First-principles data

stannic fluoride [I4/mmm], at 2 GPa by PBE+D3(BJ) (remark: doubtful) → hole mass (harmonic mean over directions) 3.187 m_e
Fe2CoPd2 [I4mm] by r2SCAN → volume 13.2 Å³/atom
Fe$_{4}$S$_{3}$Te [P4mm], +1% biaxial strain in the (001) plane by vdW-DF → net moment 0.00 μB/atom
Li$_{2}$Al [Cmcm] by PW91 → density of states within about 0.2 eV of the Fermi level 0.261 states/eV per atom